Calculated properties

HBr on hydroxylated MgO(111) with a bridging-OH density of 13.1 per nm², molecular adsorbate, areal density 1.09 nm⁻² | r2SCAN+rVV10 (remark: at best metastable, as a reacted form is lower in r2SCAN+rVV10) | shortest hydrogen bond donated by surface O-H groups, H···Br distance 2.71 angstrom | largest Br-H bond length change, adsorbed minus free molecule 0.005 angstrom
hexafluoroacetylacetone (enol) adsorbed on Si(100)-(2×1), with one NH2 and one H on each dimer, and every NH2 on the same side of the row, coverage 0.85 per nm², intact | r2SCAN+rVV10 (remark: at best metastable, as a reacted form is lower in r2SCAN+rVV10) | shortest hydrogen bond donated by surface N-H groups, H···O distance 2.15 angstrom | largest C-F bond length change, adsorbed minus free molecule 0.010 angstrom